Simulation summary

We ran HSE06 on r²SCAN geometries on a Zn atom (bonded to 4 O at 1.97 to 2.09 Å) in amorphous oxide of In and Zn in the atomic ratio 1:3 (defect-free, quenched sample 4) (remark: such values missed their lab check; a learned potential made the glass) and found that its quadrupole coupling C_Q of ⁶⁷Zn is 21.3 MHz. We ran r²SCAN with semicore states on an O atom (bonded to 1 In and 3 Zn at 1.96 to 2.13 Å) (the higher in coupling of 2 such) in amorphous oxide of In and Zn in the atomic ratio 1:5 (defect-free, quenched sample 2) (remark: such values missed their lab check; a learned potential made the glass) and found that its quadrupole coupling C_Q of ¹⁷O is 1.83 MHz. When Mn migration by the vacancy mechanism in Ti2N (P42/mnm) (on Ti's site, paired with a vacancy of Ti) is calculated with RPBE on r²SCAN geometries (remark: not checked against measurements; activation energies built on it missed their lab check), the migration barrier (within the (001) plane) is 2.16 eV, the upper bound on the migration barrier (in all three dimensions) is 2.24 eV and the top of the highest hop in which the guest moves (above the lowest guest-vacancy pair) is 1.72 eV. When an In atom (with a share of the trapped electrons; neighbours O at 2.06, 2.20, 2.27 and 2.54 Å; nearest metal In at 2.88 Å; 1.86 Å from the defect) at an O vacancy (charge 0; the missing O was bonded to 3 In; nearest metals In at 1.9 Å, In at 2.0 Å, In at 2.1 Å, Zn at 2.9 Å and Ga at 3.4 Å) in amorphous InGaZnO4 cooled from the melt at 3 K/ps is calculated with DFT-r2SCAN (remark: such values missed their lab check, which had only other elements; a learned potential made the glass; the sign means little, as η is near 1), the quadrupole coupling C_Q of ¹¹⁵In is 302 MHz and the field-gradient asymmetry η is 0.91. We ran r²SCAN with spin–orbit coupling on ScCu2 (I4/mmm) (remark: not checked against measurements) and found that its ballistic conductance per area (across the (001) plane) is 0.470 ×10¹⁵ S/m², its ballistic conductance per area (across the (100) plane) is 0.533 ×10¹⁵ S/m², its ballistic conductance per area (across the (110) plane) is 0.574 ×10¹⁵ S/m², its ballistic conductance per area (across the (101) plane) is 0.538 ×10¹⁵ S/m², its ballistic conductance per area (across the (111) plane) is 0.569 ×10¹⁵ S/m² and its ballistic conductance per area (mean over all planes) is 0.538 ×10¹⁵ S/m². When an O atom (bonded to 1 In, 1 Ga and 1 Zn; 1.64 Å from the defect) at interstitial H (charge +1; as a hydroxyl; nearest metals Ga at 2.4 Å, In at 2.5 Å, Zn at 2.6 Å, In at 2.6 Å and Zn at 3.0 Å) in amorphous oxide with a metal composition of In:Ga:Zn = 2:1:1 is calculated with DFT-r2SCAN (remark: such values missed their lab check; a learned potential made the glass), the quadrupole coupling C_Q of ¹⁷O is -3.39 MHz and the field-gradient asymmetry η is 0.75. When atomic H adsorbed on Ir(111) precovered with 3.9 C per nm² (1.03 nm² cell) is calculated with rev-vdW-DF2 (remark: the layer rearranges into a lower form than its reference; the search may have missed a lower arrangement of the layer), the net Bader charge on the adsorbate is -0.05 e, the work function change on adsorption is -0.01 eV and the highest harmonic wavenumber of the adsorbate is 2128 cm-1. We ran RPBE on He diffusing interstitially in orthorhombic nickel monosilicide (Pnma, orthorhombic) (path: the lowest for long-range travel along one line) (remark: not checked against measurements) and found that its migration barrier is 0.86 eV, its migration volume (positive if pressure raises the barrier) is 4.6 Å³, its slope of the migration barrier with tensile biaxial strain in the (001) plane is -19 meV/% and its slope of the migration barrier with tensile strain under uniaxial stress along [100] is -22 meV/%. We ran r²SCAN+rVV10 on an O atom (bonded to H and C, and to 2 Hf of the surface; donating an H bond to O) of intact adsorbed MeOH on clean m-HfO2(001) (coverage 0.95 per nm²) (remark: the surface is metastable, as it has a lower form; at best metastable, as a reacted form is lower) and found that its bond length O-H is 1.02 Å, its bond length O-C is 1.45 Å, its shortest bond length O-Hf (to the surface) is 2.31 Å, its longest bond length O-Hf (to the surface) is 2.46 Å, its hydrogen-bond length from H to its acceptor (donated to O) is 1.62 Å and its height above the adsorbate-free surface's top heavy atom is 0.7 Å. We ran DFT-r2SCAN on Co substituting for Si at the coincidence interface of B20 CoSi(001) with N-terminated TiN(111) (substituting on the most open Si site, one antisite atom per 1.15 nm², matched at 6:15 surface cells, rotated by 0°, TiN strained by 1.5% and -2.4%) (remark: not checked against measurements; an idealized interface, with no sites tried inside the TiN; the host has moments that may be an artifact; the interface was relaxed in a higher electronic state) and found that its segregation energy from a substitutional site in bulk CoSi (negative if bound) is -0.63 eV. We ran a collision-limit estimate on r²SCAN-D4//PBE0-D3(BJ) on the gas-phase reaction WCl(NMe2)5 → W(NMe2)5 + Cl (remark: not checked against measurements; the functionals disagree widely) and found that its log10 of an upper bound on the high-pressure rate constant in s⁻¹ (200 °C) is -24.4, its log10 of an upper bound on the high-pressure rate constant in s⁻¹ (300 °C) is -17.2 and its log10 of an upper bound on the high-pressure rate constant in s⁻¹ (400 °C) is -12.1. We ran r²SCAN on HSE06 geometries on Au on Si's site next to C on Si's site in diamond cubic Si (Fd-3m) (charge 0, spin 1/2, about Cs symmetry) and found that its net spin on all the Au atoms is 0.17 electrons, its net spin on all the C atoms is 0.01 electrons and its net spin on all the Si atoms is 0.82 electrons. We ran PBE0-D3(BJ) on the gas-phase reaction PF3 + H2O → PF2(OH) + HF (remark: not checked against measurements) and found that its reaction enthalpy at 298 K is 15.7 kJ/mol and its reaction entropy at 298 K and 1 bar is 0 J/(mol K). When CH3C overlayer on Ni(111) (0.85 nm² cell) is calculated with rev-vdW-DF2 (remark: not checked against measurements), the mean formation energy per adsorbate (1.2 per nm², against CH4(g) and H2(g)) is 1.25 eV, the mean formation energy per adsorbate (3.5 per nm², against CH4(g) and H2(g)) is 1.25 eV, the mean formation energy per adsorbate (4.7 per nm², against CH4(g) and H2(g)) is 1.25 eV, the mean formation energy per adsorbate (5.9 per nm², against CH4(g) and H2(g)) is 1.29 eV, the mean formation energy per adsorbate (7.1 per nm², against CH4(g) and H2(g)) is 1.34 eV and the mean formation energy per adsorbate (8.3 per nm², against CH4(g) and H2(g)) is 1.40 eV. When gaseous Al(acac)3 (name: tris(acetylacetonato)aluminium) is calculated with ωB97M-V//ωB97X-D3(BJ), the C 2p share of the extra electron's orbital in the relaxed anion is 64 %, the O 2p share of the extra electron's orbital in the relaxed anion is 22 %, the H 1s share of the extra electron's orbital in the relaxed anion is 9 %, the share of the extra electron's orbital in the relaxed anion that lies outside the free atoms' occupied shells is 5 % and the root-mean-square radius of the extra electron's orbital in the relaxed anion is 2.1 Å. When interstitial O in Co (P63/mmc) (ferromagnetic, most stable site, O next to 6 Co, O taken from O2 gas) is calculated with PBEsol on rescaled RPBE geometries (remark: the same calculation in RPBE missed its lab check on heats of solution), the solution energy (without zero-point energy) is -0.12 eV and the solution energy (with zero-point energy from RPBE) is -0.09 eV. When a Si dangling bond (backed by three Si, a centre of the Pb family) (charge -1; 1.8 Å into the Si from the interface; nearest its centre are Si at 0.0 Å, Si at 2.3 Å and Si at 2.3 Å) in a stack of SiO2 film on the Si(110) substrate in model 2 is calculated with PBEsol on HSE06 geometries (remark: atoms' shifts narrowly missed their lab check; one small model of the interface), the initial-state O 1s binding-energy shift caused by the defect (one atom 3.9 Å from the defect's centre) is -0.37 eV. We ran optB88-vdW//rev-vdW-DF2 on SiICH2CHCH2(ads) → SiCH2CHCH2(ads) + I(ads) on Si-terminated NiSi2(111) (remark: not checked against measurements) and found that its reaction energy (each species adsorbed separately) is -0.05 eV. We ran transition-state theory on optB88-vdW//r²SCAN+rVV10 on the reaction MoOCl4* + H2 → MoHOCl3* + HCl on amorphous Al2O3 with 7.2 OH per nm², carrying the product of MoCl5 → MoCl4* + Cl* (with one of the surface's O pulled off it and onto the Mo in the product's settled form, so that the unit has no bond to the surface) (1.11 nm² cell, gas at 10 Pa) (remark: not checked against measurements; one patch of a glass that a learned potential made; the precursor's own reaction is doubtful; the slab has a lower form) and found that its Arrhenius activation energy of the reaction from the adsorbed state (250 °C) is 1.01 eV, its log10 of the rate constant of the reaction from the adsorbed state in s⁻¹ (250 °C) is -0.1, its log10 of the reverse rate constant in s⁻¹ (250 °C) is 11.1, its Arrhenius activation energy of desorption of the gaseous product (250 °C) is 0.51 eV, its log10 of the rate constant of desorption of the gaseous product in s⁻¹ (250 °C) is 10.4 and its log10 of the reaction probability per collision (250 °C) is -12.9. When the metal atom (of those within 4 Å) whose 1s level changes most at an O vacancy (charge +2) in amorphous In-Zn oxide (In:Zn = 1:1) is calculated with DFT-r2SCAN (remark: such values missed their lab check; a learned potential made the glass; some sites include a lasting rearrangement of the glass), the size of the quadrupole coupling C_Q of ⁶⁷Zn (mean over 9 sites where that is Zn) is 36.6 MHz, the size of the quadrupole coupling C_Q of ⁶⁷Zn (lowest of 9 sites where that is Zn) is 10.1 MHz, the size of the quadrupole coupling C_Q of ⁶⁷Zn (highest of 9 sites where that is Zn) is 54.9 MHz, the scatter (1σ) of the size of the quadrupole coupling C_Q of ⁶⁷Zn (over 9 sites where that is Zn) is 17.5 MHz, the size of the quadrupole coupling C_Q of ⁶⁷Zn (mean over the 3 sites where it's bonded to 3 O) is 53.8 MHz and the size of the quadrupole coupling C_Q of ⁶⁷Zn (mean over the 6 sites where it's bonded to 4 O) is 27.9 MHz. When perovskite SrTiO3 with 1 Sc and 1 Ta both substituting for Ti per 4 formula units (lowest arrangement found, stress-free, space group P1, pseudocubic axes a ≤ b ≤ c, single domain at 0 K and fixed strain) is calculated with DFT (LDA) (remark: the same calculation in r2SCAN+rVV10 missed its lab check; a very soft mode makes the permittivity uncertain along one axis; functionals disagree over twofold along one direction; functionals disagree on how polar it is; the cell is polar, so this may be a frozen ferroelectric's response; omits the quantum motion that keeps real SrTiO3 non-polar), the lowest principal static permittivity is 64.7, the middle principal static permittivity is 212 and the highest principal static permittivity is 311. We ran rev-vdW-DF2//r²SCAN+rVV10 on NEt3 adsorbed on dried amorphous SiO2, with strained, exposed Si and 1.4 free OH per nm² (coverage 0.69 per nm², intact) (remark: the same calculation in r2SCAN+rVV10 missed its lab check; one small patch, and a learned potential made the glass; the surface is metastable, as it has a lower form) and found that its adsorption energy (negative if bound) is -1.66 eV. When the gas-phase dissociation MoCl5(NHMe) → MoCl5 + NHMe is calculated with ωB97M-V//ωB97X-D3(BJ) (remark: not checked against measurements), the bond dissociation energy at 0 K is 1.21 eV. When the dissociation of adsorbed Ir(CH2CHCH2) into adsorbed Ir and CH2CHCH2 on the Si-terminated (011) surface of IrSi (lattice parameters b < a < c) is calculated with rev-vdW-DF2 (remark: the surface itself rearranges; the barrier may be far too high, as the path may not begin at the reactant's lowest pose), the Ir-C distance in the transition state (breaking bond) is 3.21 Å, the magnitude of the transition state's imaginary frequency (rigid slab) is 50 cm-1, the net Bader charge on the adsorbate in the transition state is -1.49 e and the zero-point correction to the forward barrier is -0.03 eV. We ran DFT-r2SCAN on the Ti adatom on Al-terminated Cmmm Al2Ti(001) (ideal cut, lowest-energy termination, with the a axis shorter than b) (remark: not checked against measurements; its lowest form is Ti on Al's site plus Al adatom; uses lower magnetic states in which it wasn't relaxed; this ideal face wouldn't be stable in equilibrium) and found that its effective formation energy (against the bulk, stoichiometric crystal at 300 °C) is 0.79 eV. When Ag on In's site in free-standing monolayer InSe is calculated with DFT-HSE06 (remark: a charge is only barely stable; such values missed their lab check), the transition level above valence band (-1/-2) is 2.25 eV, the transition level below conduction band (-1/-2) is 0.02 eV and the transition level relative to the vacuum level (-1/-2) is -4.19 eV. We ran r²SCAN with spin–orbit coupling on hexagonal SrNi2Al9 (P6/mmm, hexagonal) (r2SCAN structure) and found that its product ρλ of resistivity and mean free path (constant mean free path, along a) is 21.2 ×10⁻¹⁶ Ω m², its product ρλ of resistivity and mean free path (constant mean free path, along c) is 15.8 ×10⁻¹⁶ Ω m² and its product ρλ of resistivity and mean free path (constant mean free path, from the conductivity's mean over directions) is 19.0 ×10⁻¹⁶ Ω m². When a Cl atom (bonded to Mo, and to Al and 2 Ru of the surface) of intact adsorbed MoO2Cl2 on clean RuAl(110) slab (coverage 1.00 per nm²) is calculated with PBEsol ΔSCF on r²SCAN+rVV10 geometries (remark: its lab check passed, but had no case like this; partly dissociated, with a bond stretched by over 18%; at best metastable, as a reacted form is lower), the core-level Cl 2p3/2 binding energy (from the Fermi level, calibrated to one measured line) is 199.27 eV. We ran r²SCAN+rVV10 with spin–orbit coupling on a single O atom adsorbed on free-standing puckered GeSe monolayer (remark: one charge is never the lowest in HSE06 (negative U); an unsure charge correction; such values missed their lab check) and found that its transition level above valence band (-1/-2) is 1.09 eV, its transition level below conduction band (-1/-2) is 0.48 eV and its transition level relative to the vacuum level (-1/-2) is -3.88 eV. We ran DFT-r2SCAN on an O vacancy near the interface of HfO2/SiO2 on Si(001) (0.5 Å into the amorphous SiO2 from interface 2, the first interface of SiO2 with HfO2, at a site bonded to 2 Hf + 1 Si) (remark: one site in one model; one charge is only metastable; the defect moves or rebonds away from this site; a nearby site is lower; a lower state of another sort isn't counted; the same calculation in HSE06 missed its lab check) and found that its transition level above valence band of Si (+2/+1) is 1.30 eV. When the reaction Rh(CH3C(O)CHC(CH2)O)(acac)* → Rh(acac)* + CH3C(O)CHC(CH2)O* on Rh(211) (acac: acetylacetonate) is calculated with harmonic transition-state theory on rev-vdW-DF2 (remark: this method missed its lab check on barriers), the log10 of the forward rate constant in s⁻¹ (200 °C) is 2.5, the log10 of the forward rate constant in s⁻¹ (300 °C) is 4.2, the log10 of the forward rate constant in s⁻¹ (400 °C) is 5.4 and the log10 of the backward rate constant in s⁻¹ (300 °C, per site at unit coverages) is 2.9. When Br substituting for one Al atom in the top layer of Al/Ni-terminated NiAl(110) (Br relaxes off the site) is calculated with RPBE on rescaled rev-vdW-DF2 geometries (remark: the same calculation in rev-vdW-DF2 missed its lab check on pure metals; metastable, as the impurity lies lower away from the site), the substitution energy (Br taken from gaseous HBr minus ½ H2, Al returned to solid Al) is 1.04 eV and the segregation energy (from the like site 4.2 Å deep, negative if this site is favored) is -3.73 eV.